DFT results

Formula; Functional; Frequency ω of the strongest infrared-active mode [cm-1]; Highest infrared intensity among the vibrational modes [km/mol]; Summed IR intensity ΣI_IR [km/mol]; Largest ω_LO among the polar modes [cm-1]
tetragonal spinel Mn2CdO4; r2SCAN+U and HSE06; 476; 2730; 4756; 702